Within AM05, a neutral missing Ag atom (next to 9 Ag and 3 Cu) in Ag₃Cu₂ (R-3m) (supercell size: 35 atoms) is found to have an average DOS within approximately ±0.4 eV of the Fermi level of 0.287 states/eV per atom.

Ca₂MoO₅ (C2) was studied in DFT (PBEsol), where its heat of formation equals -2.66 eV per atom.

Within optPBE-vdW, the (0001) surface of Mn2Ga2Sn (P-3m1) (14.9 Å film) is found to have an average DOS within approximately ±0.2 eV of the Fermi level of 0.799 states/eV per atom, a spin polarisation in the vicinity of the Fermi level of -42.33 % and a maximum local spin moment of 3.021 μB.

ScGe₂TaO₈ (I-4m2) was studied in WC, where its theoretical largest energy gap near the Fermi level equals 3.712 eV and its theoretical energy of the lowest unoccupied state relative to the highest occupied state equals 3.712 eV.

Within DFT (PBEsol), strontium telluride (SrTe) (P6₃/mmc) is found to have a cell volume per atom of 36.7 Å3/atom.

Within r2SCAN+D4, a (100)-oriented surface of ordered CdS₀.₆Se₀.₄ (Imm2) (8.4-Å-thick slab) is found to have a CBM depth below vacuum of 4.15 eV.

A Nb-on-vanadium substitution (site 1 of 4) in TiV₈Mo₃ (P3m1) (1/24 substitution) was studied in BEEF-vdW, where its average DOS within approximately ±0.4 eV of the Fermi level equals 0.871 states/eV per atom.

Cs2Al2As2O9 (P-1) was studied in hybrid DFT (HSE06), where its a equals 5.067 angstrom, its unit-cell parameter b equals 7.293 angstrom and its c-axis lattice parameter equals 8.351 angstrom.